Calculated properties

hexagonal MoVS2Se2 (space group No. 187) by r²SCAN -> density of states N(E) averaged over approximately EF ± 0.2 eV 0.270 states/eV per atom, degree of spin polarisation around EF -39.21 %, largest on-site spin moment 0.996 Bohr magnetons